Calculated properties

According to r²SCAN, Fe4Ni5Ge3 in P4/mmm has a density ρ of 8.72 g cm⁻³, an energy above the lowest-energy combination of other phases of 39 meV/atom, a cohesive energy Ec of 4.61 eV atom⁻¹ and a density of states at the Fermi level of 0.62 per eV per atom.